DFT results

crystal & case & method & remark & result \\
\hline
clean (111) facet of Cu & dichlorobis(cyclopentadienyl)hafnium adsorbed on a full inhibitor layer of butanethiol (bound by BuSH → C4H9S* + ½ H2; 6.1 per nm²), less one molecule per cell,, 1.48 nm² cell & transition-state theory on rev-vdW-DF2//r2SCAN+rVV10 & not checked against measurements; with estimated vibrations & log10 k$_{des}$ (k$_{des}$ in s⁻¹) for desorption of the intact molecule at 150 °C 12.6 \\
clean (0001) facet of Ru & (2,4-dimethylpentadienyl)(ethylcyclopentadienyl)ruthenium adsorbed on a full inhibitor layer of butanethiol (bound by BuSH → C4H9S* + ½ H2; 5.7 per nm²), less one molecule per cell,, 1.57 nm² cell & transition-state theory on r2SCAN+rVV10 & not checked against measurements; with estimated vibrations & log10 k$_{des}$ (k$_{des}$ in s⁻¹) for desorption of the intact molecule at 150 °C 12.7 \\
pristine (100) surface of TiN & dicarbonyl(methylcyclopentadienyl)(nitrosyl)molybdenum adsorbed on a full inhibitor layer of acetylacetone (enol) (bound by Hacac → C5H7O2* + ½ H2; 3.4 per nm²), less one molecule per cell,, 1.78 nm² cell & transition-state theory on optB88-vdW//r2SCAN+rVV10 & not checked against measurements; it binds more strongly between the inhibitors; with estimated vibrations & log10 k$_{des}$ (k$_{des}$ in s⁻¹) for desorption of the intact molecule at 150 °C 10.8; log10 k$_{des}$ (k$_{des}$ in s⁻¹) for desorption of the intact molecule at 250 °C 12.2; log10 k$_{des}$ (k$_{des}$ in s⁻¹) for desorption of the intact molecule at 350 °C 13.1 \\
methylated amorphous SiO2 (a model of SiOCH), with 2.8 Si-CH3 and 1.4 OH per nm² & H2 adsorbed on a full inhibitor layer of bis(dimethylamino)dimethylsilane (bound by SiMe2(NMe2)2 + H* → SiC4H12N* + C2H7N; 0.7 per nm²), 1.45 nm² cell & transition-state theory on optB88-vdW//r2SCAN+rVV10 & r2SCAN+rVV10 missed its lab check on layers' densities and losses; one patch of a glass that a learned potential made; the slab may have a lower form & log10 k$_{des}$ (k$_{des}$ in s⁻¹) for desorption of the intact molecule at 150 °C 12.5; log10 k$_{des}$ (k$_{des}$ in s⁻¹) for desorption of the intact molecule at 250 °C 12.5; log10 k$_{des}$ (k$_{des}$ in s⁻¹) for desorption of the intact molecule at 350 °C 12.5; log10 k$_{des}$ (k$_{des}$ in s⁻¹) for desorption of the intact molecule at 450 °C 12.5 \\